HSE06 ΔSCF on r²SCAN+rVV10 geometries gives a Ta atom (in C12H29N3Ta; bonded to 3 N, and to N of the surface) of the adsorbed product of the step N-H* + Ta(NtBu)(NEt2)3 → N-Ta(NtBu)(NEt2)2* + HNEt2 on β-Si3N4(0001) with 6.0 NH2 and 6.0 NH per nm² (coverage 0.67 per nm²) (remark: its lab check passed, but had no case like this; its calibration, in a metal, may not carry over; the product may have lower forms; less sure for a transition metal in a compound) a Ta 4f7/2 binding energy (referenced to the vacuum level of the adsorbate-free surface, calibrated to one measured line) of 28.16 eV.

rev-vdW-DF2 gives an ordered monolayer of the thiol C6HF5S (R-SH → RS* + ½ H2, R = pentafluorophenyl) on clean aluminum (111) surface (2.9 molecules per nm², 1 per cell) (remark: not checked against measurements; a thicker slab binds a little more weakly) a ΔE$_{rxn}$ per molecule (vs uncoated surface + gas, negative if favourable) of -1.51 eV and a monolayer formation energy per unit area from the uncoated surface and the gas (negative if favourable) of -4.4 eV/nm².